When Mn1 Np2 Rb2 S6 (C2/m) is calculated with r2SCAN+rVV10, the magnetic moment is 0.00 μB per atom.

We ran r²SCAN on Mn1 Sb1 Sn1 (Fddd) and found that its magnetic moment is 1.07 μB per atom.